With DFT-r2SCAN, we obtain for BaCdSb (barium cadmium antimonide) (C2/m) a mass density of 6.25 g/cm³, a ΔE vs. competing phases of 26 meV per atom and a cohesive energy per atom of 2.77 eV atom⁻¹.

Calculations on La1 Sb1 Se1 (Pnma) with vdW-DF3-opt2 yield a mass density of 6.64 g/cm³ and a ΔE vs. competing phases of 125 meV per atom.

Calculations on Cl1 F6 La1 Pb2 (R3m) with r2SCANh yield a calculated electronic band gap of 4.85 eV.

Calculations on K3Ca2La3S8 (potassium calcium lanthanum sulfide) (R-3m) with DFT-r2SCAN yield a mass density of 3.29 g/cm³, a ΔE vs. competing phases of 46 meV per atom and a cohesive energy per atom of 4.85 eV atom⁻¹.

With DFT-r2SCAN, we obtain for Rb2NaCrF5 (rubidium sodium chromium fluoride) (P4/mmm) a calculated direct band gap of 2.37 eV.

With DFT-r2SCAN, we obtain for Ni2RuSe6 (Pbca) a formation energy from the elements of -0.39 eV atom⁻¹.

With DD-RSH-CAM with spin-orbit coupling, we obtain for Cs5(N3)Se2 (I4/mcm) a calculated electronic band gap of 3.11 eV.

With DFT-PBE, we obtain for CsMnO4 (cesium manganese oxide) (I41/amd) a magnetic moment per atom of 0.00 μB/atom.